- α-Al2O3, N_O–Ca_Al complex, charge -1, spin 1/2, about C1 symmetry, nucleus: Al with 5 O at 1.88 to 1.97 Å and 1 N at 1.96 Å, 1.96 Å from the atom with the most spin: HSE06 (remark: the isotropic part lacks core polarization) principal ²⁷Al hyperfine value (smallest in size) -18.9 MHz, principal ²⁷Al hyperfine value (middle in size) -22.1 MHz, principal ²⁷Al hyperfine value (largest in size) -22.2 MHz
- amorphous In-Zn oxide (In:Zn = 1:5), O atom (bonded to 2 In and 2 Zn; 3.25 Å from the defect) at an O vacancy (charge 0; the missing O was bonded to 1 In and 3 Zn; nearest metals Zn at 1.7 Å, Zn at 1.7 Å, Zn at 1.7 Å, In at 2.5 Å and In at 3.4 Å): LAK on r²SCAN geometries (remark: such values missed their lab check; a learned potential made the glass; the sign means little, as η is near 1) quadrupole coupling C_Q of ¹⁷O 1.67 MHz
- TaC (Fm-3m), He trapped at a vacancy of Ta, He next to 6 C, including the vacancy's formation, He taken from He gas, removed Ta referred to the pure element: r2SCAN (remark: not checked against measurements) solution energy (without zero-point energy) 4.33 eV, solution energy (with zero-point energy) 4.43 eV
- single antimony adatom at a close-packed step of Ag(100): transition-state theory on r²SCAN+rVV10 (remark: this method missed its lab check on barriers) rate per path of hopping along the step's foot (25 °C) 1.1e+06 s⁻¹, rate per path of hopping along the step's foot (100 °C) 2e+07 s⁻¹, rate per path of hopping along the step's foot (250 °C) 5.8e+08 s⁻¹, rate per path of hopping along the step's foot (400 °C) 3.7e+09 s⁻¹
- gaseous GaMe3(thf), name: trimethyl(tetrahydrofuran)gallium: G0W0@ωB97X-D3(BJ)//ωB97X-D3(BJ) (remark: not checked against measurements) binding energy of occupied level 14 (counted from the highest, with levels of like energy grouped) 21.0 eV, binding energy of occupied level 15 (counted from the highest, with levels of like energy grouped) 21.4 eV, binding energy of occupied level 16 (counted from the highest, with levels of like energy grouped) 24.3 eV, binding energy of occupied level 17 (counted from the highest, with levels of like energy grouped) 24.5 eV, binding energy of occupied level 18 (counted from the highest, with levels of like energy grouped) 25.7 eV, binding energy of occupied level 19 (counted from the highest, with levels of like energy grouped) 32.7 eV
- a free-standing (100) film of 6 cation layers cut from polar orthorhombic (Pca21) Hf0.5Zr0.5O2, polar axis c, Hf and Zr in alternate planes, with 1 × (O replaced by 2 Cl) on each face per 26 Å² cell: r²SCAN+rVV10 (remark: not checked against measurements) surface stress along the cell's 5.04 Å edge (positive if tensile) -2.73 N/m, surface stress perpendicular to the cell's 5.04 Å edge (positive if tensile) -4.78 N/m, magnitude of the shear surface stress along the cell's 5.04 Å edge 1.80 N/m
- a shorted capacitor of polar (Pca21) ZrO2 (111) between Ru(0001) electrodes, 6 cation planes thick, hcp Ru strained to fit the film, abrupt single-domain model, polarization counted from cubic fluorite, with 1/2 H added for each outermost cation at its top interface, polarized away from the top interface: r²SCAN+rVV10 (remark: not checked against measurements; includes any change in the interface's reconstruction) energy change from the stoichiometric interface (relative to H2 at 0 K, uncorrected) -0.33 eV per H added
- amorphous In-Ga-Zn oxide (In:Ga:Zn = 3:1:1), In atom (neighbours O at 2.03, 2.24, 2.28, 2.33 and 2.33 Å; H at 1.86 Å; nearest metal Ga at 3.15 Å; 1.86 Å from the defect) at interstitial H (charge -1; as H on metal; nearest metals In at 1.9 Å, In at 1.9 Å, Ga at 3.2 Å, Ga at 3.3 Å and Ga at 3.3 Å): HSE06 on r²SCAN geometries (remark: such values missed their lab check, which had only other elements; a learned potential made the glass; usually not the lowest form at this charge) quadrupole coupling C_Q of ¹¹⁵In -260 MHz, field-gradient asymmetry η 0.77
- second intermediate in the aqueous cleavage of the Si-Si bond of Si(SiH3)3-SiH3 (a cluster model of silicon) by water (helped by H3PO4), 3 further explicit waters, etchant at 1 mol/L, associative path; at this point: with the bond broken and a new group on the center: ωB97M-V/SMD//B3LYP-D4 intrinsic atomic orbital charge on the central Si 0.46 e, intrinsic atomic orbital charge on the leaving Si -0.19 e, Si-O Wiberg bond order (new bond) 0.70
- hexagonal La2O3, N_O–Al_La complex, most stable configuration of each charge state: r2SCAN (remark: the supercell may bias an open shell's anisotropy; not checked against measurements) slope of the formation energy with tensile biaxial strain in the (001) plane (charge +4, Fermi level at the valence band top) 41 meV/%, slope of the formation energy with tensile strain under uniaxial stress along [100] (charge +4, Fermi level at the valence band top, minimum over orientations) -17 meV/%, slope of the formation energy with tensile strain under uniaxial stress along [100] (charge +4, Fermi level at the valence band top, maximum over orientations) 32 meV/%
- initially bare Si(111), with adatoms and rest atoms (2×2), after adsorbing 10.4 Br per nm², reaction HBr(g) → Br(surface) + 1/2 H2(g), 1.53 nm² cell: r²SCAN+rVV10 (remark: this method missed its lab check on metals; a rebuilt layer, which a real surface needn't reach) mean reaction energy (from zero up to this coverage) -1.53 eV
- bare Rh(111), surface Rh atom (bonded to 9 Rh, and to P of the adsorbate; 0.1 Å above the adsorbate-free surface's top heavy atom) beside intact adsorbed PCl3, coverage 1.01 per nm²: r²SCAN+rVV10 (remark: at best metastable, as a reacted form is lower) shortest bond length Rh-Rh 2.68 Å, longest bond length Rh-Rh 2.76 Å, bond length Rh-P (to the adsorbate) 2.10 Å
- Ni2Si (Pnma), Ga_Ni center, most favorable crystallographically distinct site, rich conditions limited only by the pure elements or spontaneous vacancies, no other intermetallics or compounds included: RPBE on r²SCAN geometries (remark: not checked against measurements) solution energy (Ni-rich, Ga from bulk Ga) 1.63 eV, solution energy (Si-rich, Ga from bulk Ga) 0.86 eV
- substitutional P on the Ta site in amorphous Ni50Ta50, mean value over the sites sampled: r2SCAN (remark: not checked against measurements; a learned potential made the glass; only 2 sites gave a value; sites were chosen for an easy hop of the host's atom) barrier to hop into a neighbouring Ta vacancy 0.87 eV
- As vacancy decorated with 2 H near the interface of Al2O3 on an As-terminated In0.5Ga0.5As(001) substrate, top interface Al2O3/In0.5Ga0.5As(001) with As termination, no. 1, 1.1 Å on the In0.5Ga0.5As side: HSE06 (remark: one site in one model; the passivant doesn't stay bonded at the defect; its depth differs with its charge; not checked against measurements) binding energy (positive if bound) relative to 2 free H atoms (charge +3 before and after) 3.74 eV, binding energy (positive if bound) relative to 2 free H atoms (charge +2 before and after) 3.88 eV
- wurtzite ZnO(0001) thin-film capacitor with its top and bottom Mo(110) electrodes shorted together, 8 cation layers, body-centred cubic Mo strained to fit the film, single domain: r²SCAN+rVV10 (remark: not checked against measurements) lower principal strain of the electrode to fit the film (positive if tensile) 2.8 %, higher principal strain of the electrode to fit the film (positive if tensile) 4.9 %
- zinc-blende SiGe (F-43m), Zn_Si center, an ordered alloy, charge 0, spin 1, about C3v symmetry, nucleus: Si with 4 Ge at 2.37 to 2.41 Å, 2.37 Å from the atom with the most spin, mean of 3 alike: HSE06 (remark: probably depends on the cell's size; the isotropic part lacks core polarization) isotropic ²⁹Si hyperfine coupling a 3.22 MHz, axial ²⁹Si hyperfine coupling b (A∥ = a + 2b) -0.69 MHz
- O-site vacancy in 1:1 In:Ga amorphous oxide (cation atomic ratio), 180-atom model no. 2: DD-PBE0 (remark: a learned potential made the glass; not checked against measurements) transition level below conduction band (+2/0, between each charge's most stable site) 0.17 eV
- a-InGaZnO (In:Ga:Zn = 1:1:4), Zn atom (bonded to 4 O; to 5 O without the defect; 2.57 Å from the defect) at an O vacancy holding two H (charge 0; as two H on metals; the missing O was bonded to 1 In, 1 Ga and 2 Zn; nearest metals Ga at 1.8 Å, Zn at 2.1 Å, In at 2.4 Å, Zn at 2.6 Å and Ga at 3.3 Å): HSE06 on r²SCAN geometries (remark: such values missed their lab check; a learned potential made the glass) quadrupole coupling C_Q of ⁶⁷Zn 20.8 MHz
- ZrN (Fm-3m), Br_i center, lowest-energy site, kick-out configuration: Br on N site with the N atom ejected, Br coordinated by 4 N and 6 Zr, host N off lattice sites: r2SCAN vibrational energy ħω of Br in the fixed host (lowest of three modes) 32 meV, vibrational energy ħω of Br in the fixed host (middle of three modes) 32 meV, vibrational energy ħω of Br in the fixed host (highest of three modes) 34 meV
- the reaction cyclo[CH(Si)CHCHCHCH]* → (Cp)* + Si* on Ni/Si-terminated NiSi(010) (axes b < a < c): RPBE//rev-vdW-DF2 activation barrier from the adsorbed reactant 0.39 eV
- α-quartz SiO2 (P3221), Hf_Si–Hf_Si complex, charge +1, spin 1/2, about C1 symmetry, nucleus: Si with 4 O at 1.61 Å, 4.22 Å from the atom with the most spin: PBEsol on HSE06 geometries net spin on the atom (in its Voronoi cell) 0.000 electrons
- BMe3 adsorbed on bare monoclinic HfO2(-111), intact molecule, surface coverage 0.76 nm^-2: RPBE-D3//r²SCAN+rVV10 (remark: not checked against measurements) adsorption energy (negative if bound) -0.87 eV
- the reaction Al(N(CH3)2)* + H* → Al* + HN(CH3)2* on Al-terminated Ni2Al3(10-11): rev-vdW-DF2 (remark: this method missed its lab check; the saddle is only one stage's, and another may be higher; DFT didn't follow the whole path) activation barrier from the separately adsorbed reactants 1.59 eV